Simulation summary

crystal	symmetry	functional	result
Ti2RhPtGa2	P-6m2	r²SCAN	Pt-site Vzz 26.4 ×10²¹ V/m²; η of the EFG at Pt 0.01
Fe1 Pt1 Zr4	P4/mcc	r²SCAN	Curie–Weiss temperature 298 K
Ga1 Ir2 Mg1	P4/mmm	r²SCAN	unsigned quadrupole coupling constant (QCC) of Ir 73.0 MHz; highest zero-field quadrupole resonance frequency of the Ir nuclei 37.1 MHz
Fe1 Ni1 Rh2	I4/mmm	r2SCAN + spin-orbit coupling	orbital magnetic moment of iron with spins along [110] 0.056 μ_B; local orbital moment on Fe for spin quantisation along the c axis 0.044 μ_B